{"compound": "a 5-layer stack of WS2 in AbA CaC AbA BcB CaC stacking", "system": "sites lettered from the bottom, anions in capitals", "method": "rev-vdW-DF2", "remark": "not checked against measurements", "vacuum-aligned VBM (upper-side vacuum) [eV]": -5.453, "CBM energy referenced to the top-surface vacuum level [eV]": -4.399}
{"compound": "4L-MoS2 (AbA CaC AcA CbC)", "system": "stacking listed bottom to top, anions in uppercase", "method": "LDA", "remark": "not checked against measurements", "vacuum-aligned VBM (upper-side vacuum) [eV]": -5.518, "CBM energy referenced to the top-surface vacuum level [eV]": -4.662}
{"compound": "4-layer stack of InSe in AbbA BccB CbbC BaaB stacking", "system": "stacking listed bottom to top, anions in uppercase", "method": "HSE06 on r²SCAN+rVV10 geometries", "remark": "not checked against measurements", "VBM energy at 0.11 of the way from Γ to K, with the vacuum level above the slab set to zero [eV]": -5.939, "layer 1 contribution to the VBM (layers counted from the bottom) [%]": 15, "layer 2 contribution to the VBM (layers counted from the bottom) [%]": 35, "layer 3 contribution to the VBM (layers counted from the bottom) [%]": 35, "layer 4 contribution to the VBM (layers counted from the bottom) [%]": 15, "conduction band minimum at Γ relative to the top vacuum level [eV]": -4.420}
{"compound": "an α-In2Se3-type monolayer of In2S3", "system": "at +2% biaxial strain, relaxed from a polar start, fourfold metal below and sixfold above", "method": "r²SCAN+rVV10", "remark": "not checked against measurements", "E_VBM − E_vac(top) at 0.35 of the way from Γ to M [eV]": -7.478, "conduction band minimum at Γ relative to the top vacuum level [eV]": -5.957}
{"compound": "three-layer MoSe2/MoSe2/WSe2 van der Waals heterostructure in the AbA BaB AcA configuration (listed from the bottom up)", "system": "stacking sequence read from the bottom up, capital letters denote anions, lattice-matched by strain", "method": "r²SCAN+rVV10", "remark": "not checked against measurements", "valence band maximum at the Γ point with respect to the top-surface vacuum level [eV]": -5.250, "layer 1 contribution to the VBM (layers counted from the bottom) [%]": 10, "layer 2 contribution to the VBM (layers counted from the bottom) [%]": 50, "layer 3 contribution to the VBM (layers counted from the bottom) [%]": 39, "E_CBM at wave vector 0.56 × ΓK w.r.t. the vacuum above the top surface [eV]": -4.063, "CBM weight on layer 1 from the bottom [%]": 41}
{"compound": "MoS2 (bottom)/MoS2 (middle)/WS2 (top) in AbA BaB AbA registry", "system": "stacking sequence read from the bottom up, capital letters denote anions, lattice-matched by strain", "method": "HSE06 on r²SCAN+rVV10 geometries", "remark": "not checked against measurements", "valence band maximum at the Γ point with respect to the top-surface vacuum level [eV]": -5.766, "layer 1 contribution to the VBM (layers counted from the bottom) [%]": 12, "layer 2 contribution to the VBM (layers counted from the bottom) [%]": 50, "layer 3 contribution to the VBM (layers counted from the bottom) [%]": 38, "K-valley conduction band edge Ec relative to the vacuum level on the upper side [eV]": -4.200, "CBM weight on layer 1 from the bottom [%]": 0.00}
{"compound": "2L α-In2Se3 (AbBcA/BaCcB, tetrahedral sides outward)", "system": "under -4% biaxial strain, stacking listed bottom to top, anions in uppercase", "method": "rev-vdW-DF2 with spin-orbit coupling", "remark": "not checked against measurements; a layer's own planes slip at some shifts, so it may keep its form only by symmetry", "valence band maximum at the Γ point with respect to the top-surface vacuum level [eV]": -4.812, "layer 1 contribution to the VBM (layers counted from the bottom) [%]": 57, "layer 2 contribution to the VBM (layers counted from the bottom) [%]": 43, "conduction band minimum at Γ relative to the top vacuum level [eV]": -4.430, "CBM weight on layer 1 from the bottom [%]": 48, "CBM weight on layer 2 from the bottom [%]": 52}
{"compound": "a parallel bilayer of H-MoTe2 in AbA BcB stacking", "system": "under a vertical pressure of 1 GPa, sites lettered from the bottom, anions in capitals", "method": "r²SCAN+rVV10", "remark": "not checked against measurements", "valence band maximum at the Γ point with respect to the top-surface vacuum level [eV]": -5.005, "layer 1 contribution to the VBM (layers counted from the bottom) [%]": 47, "layer 2 contribution to the VBM (layers counted from the bottom) [%]": 53, "K-valley conduction band edge Ec relative to the vacuum level on the upper side [eV]": -3.971, "CBM weight on layer 1 from the bottom [%]": 100, "CBM weight on layer 2 from the bottom [%]": 0.00}
{"compound": "WSe2 (3 layers, stacked AbA CaC AcA)", "system": "stacking listed bottom to top, anions in uppercase", "method": "rev-vdW-DF2", "remark": "not checked against measurements", "vacuum-aligned VBM (upper-side vacuum) [eV]": -5.127, "CBM energy referenced to the top-surface vacuum level [eV]": -3.974}
{"compound": "5-layer stack of BN in Ab Bc Ca Ac Cb stacking", "system": "stacking listed bottom to top, anions in uppercase", "method": "rev-vdW-DF2", "remark": "not checked against measurements", "vacuum-aligned VBM (upper-side vacuum) [eV]": -5.620, "CBM energy referenced to the top-surface vacuum level [eV]": -1.657}
{"compound": "an NbOI2-type monolayer of NbOCl2", "system": "at -2% strain along the halogen-bridged axis with the other axis held, relaxed from a polar start", "method": "PBEsol with spin-orbit coupling", "remark": "not checked against measurements", "valence-band maximum (VBM) at S vs. vacuum above the slab [eV]": -5.866, "Y-valley conduction band edge Ec relative to the vacuum level on the upper side [eV]": -5.142}
{"compound": "bilayer of WSSe (S-W-Se from the bottom) on MoSSe (Se-Mo-S from the bottom) in AbA BcB stacking", "system": "stacking sequence read from the bottom up, capital letters denote anions, lattice-matched by strain", "method": "rev-vdW-DF2 with spin-orbit coupling", "remark": "not checked against measurements", "valence band maximum at the Γ point with respect to the top-surface vacuum level [eV]": -4.801, "layer 1 contribution to the VBM (layers counted from the bottom) [%]": 42, "layer 2 contribution to the VBM (layers counted from the bottom) [%]": 58, "K-valley conduction band edge Ec relative to the vacuum level on the upper side [eV]": -3.923, "CBM weight on layer 1 from the bottom [%]": 100, "CBM weight on layer 2 from the bottom [%]": 0.00}
{"compound": "monolayer ZrSe2 on monolayer GaSe (parallel, AbbA CaB stacking)", "system": "stacking sequence read from the bottom up, capital letters denote anions, lattice-matched by strain", "method": "rev-vdW-DF2 with spin-orbit coupling", "remark": "not checked against measurements", "valence band maximum at the Γ point with respect to the top-surface vacuum level [eV]": -5.606, "layer 1 contribution to the VBM (layers counted from the bottom) [%]": 0.00, "layer 2 contribution to the VBM (layers counted from the bottom) [%]": 100, "E_CBM(M) − E_vac (top side) [eV]": -5.344, "CBM weight on layer 1 from the bottom [%]": 1, "CBM weight on layer 2 from the bottom [%]": 99}